DFT results

At the r2SCAN+rVV10 level, OsBrCl4 (space group P-1, #2) shows an energy above the convex hull of 0.0 meV per atom, a cohesive energy of 3.14 eV per atom, a D_calc of 4.54 g/cc and a spin-orbit-corrected formation energy per atom of -0.589 eV per atom. At the DFT-r2SCAN level, YLa3O6 (space group R-3, #148) shows a first-order pressure coefficient of the electronic gap of 21.9 meV/GPa, a calculated slope of E_g versus the natural logarithm of volume of -2.73 eV, a calculated V(∂E_g^dir/∂V) of -2.59 eV and a bulk modulus of elasticity of 125 GPa. At the r2SCAN+SOC level, Hg2Cs3Cl2F5 (space group I4/mmm, #139) shows a valence-band spin splitting of 0.00 meV, a valence-band linear Rashba/Dresselhaus spin-splitting coefficient of 0.00 eV Å, a conduction-band spin splitting Δ_c of 0.00 meV and a conduction band spin splitting parameter α_c of 0.00 eV Å. At the r2SCAN+U level, MnNa2GeO4 (space group Pc, #7) shows an effective electron mass in the b direction of 0.41 m_e, an electron effective mass along a of 0.42 m_e and a m_e* (⊥ ab) of 0.43 m_e. According to DFT-r2SCAN, HoTl (space group Pm-3m) has a K_0 of 63 GPa. At the r2SCAN+rVV10 level, Sr(SH)I (space group P63mc) shows an atomic volume of 29.3 Å³ per atom. At the DFT-r2SCAN level, Sn4Pd15Zr (space group P4/mmm, #123) shows a PDOS(E_F) of zirconium 4d orbitals per eV per atom of Zr of 0.32, a PDOS(E_F) of palladium 4d orbitals per eV per atom of Pd of 0.10, a PDOS(E_F) of tin 5s orbitals per eV per atom of Sn of 0.039 and a PDOS(E_F) of tin 5p orbitals per eV per atom of Sn of 0.25. According to DFT-r2SCAN, CsSrTaO4 (space group P21/m) has a valence-band separation E_v1 − E_v2 of 0.04 eV.